{"formula": "hydroxylated h-La2O3(0001) with 10.0 OH nm⁻²", "case": "tricarbonyl(trimethylenemethane)ruthenium adsorbed on a full inhibitor layer of butanethiol (bound by BuSH + OH* → C4H9S* + H2O; 5.8 per nm²), less one molecule per cell,, 1.20 nm² cell", "xc": "rev-vdW-DF2//r²SCAN+rVV10", "remark": "not checked against measurements; the slab has a lower form; the surface has many forms, and lower ones may exist", "molecular adsorption energy (negative if bound) [eV]": -0.58}
{"formula": "bare Cu(111) surface", "case": "H2O adsorbed on a full inhibitor layer of butanoic acid (bound by nPrCOOH → C4H7O2* + ½ H2; 6.1 per nm²), 1.48 nm² cell", "xc": "r²SCAN+rVV10", "remark": "this method missed its lab check on layers' densities and losses; includes a rearrangement of the surface", "molecular adsorption energy (negative if bound) [eV]": -0.84}